Computed values

## an extra Ar atom in amorphous Ti35Al15N50, in one cell, at the highest saddle of the easiest endless path, with nearby atoms Ti 2.41, Ti 2.49, Ti 2.60, N 2.64, N 2.66, Ti 2.66, N 2.72, N 2.76, Ti 2.84 Å away, without zero-point energy
PBEsol on rescaled r²SCAN geometries results
remark: not checked against measurements; an unconverged hop may be higher; for H in metallic glasses such barriers are mostly above the measured ones; a learned potential made the glass
activation energy of permeation (per atom, from Ar gas): 6.71 eV